Simulation summary

| formula | symmetry | method | formation enthalpy [eV per atom] |
|---|---|---|---|
| hafnium zirconium germanide HfZrGe | P-62m, no. 189 | MACE-MPA-0 (machine-learned potential) | -0.6 |